DFT results

[r2SCAN+U+rVV10 shifted to the HSE06 gap] thallium titanium bromide (TlTi₂Br₆) (C2/m, monoclinic): calculated absorption onset relative to the band gap = 0.03 eV, photon energy hν at the 10 per micron onset of direct absorption = 0.87 eV, direct-transition absorption coefficient α(589 nm) = 0.41 per μm
[r2SCAN] AuLa₂P₂O (C2/m, monoclinic): 5d orbital population per La atom (occupied states) = 1.6, mean energy of the filled lanthanum 5d states measured from the Fermi level = -3.86 eV, 4f orbital population per La atom (occupied states) = 0.2, mean energy of the filled lanthanum 4f states measured from the Fermi level = -3.00 eV, 5d orbital population per Au atom (occupied states) = 9.5, mean energy of the filled gold 5d states measured from the Fermi level = -5.53 eV
[r2SCAN] Zr2Ta3Fe (P63/mmc): ε2 at 3 eV excluding the intraband (Drude) term = 17, ε2 at 5 eV excluding the intraband (Drude) term = 11
[r2SCAN] tantalum cobalt boride (Ta₂CoB₂) (P4/mbm, tetragonal): total magnetic moment per atom = 0.00 μ_B/atom
[r2SCAN+rVV10] ThPoO (P4/nmm, tetragonal): minimum Th–O interatomic distance = 2.41 Å, minimum Th–Po interatomic distance = 3.36 Å
[r2SCAN] V3Fe2Pt3 (Immm) (remark: metallic, and in good metals electrons carry most of the heat): B/G ratio = 2.32, longitudinal sound velocity vL = 4.83 km/s, S-wave velocity VS = 2.53 km/s, Debye sound velocity vD = 2.83 km/s, TD = 350 K, minimal lattice thermal conductivity (k_min) = 0.95 W/(m K)
[r2SCAN] IrPSe (Pmn2₁, orthorhombic): effective electron mass in the c direction = 0.45 m_e, me*[010] = 0.65 m_e, electron m* (∥ a) = 0.78 m_e
[r2SCAN] intermetallic Sc₅RuIn₄ (P4/mmm, tetragonal): CIELAB lightness L* = 76, CIELAB a* = -1, yellowness (b*) = 0.00, chroma in the CIE L*a*b* colour space = 1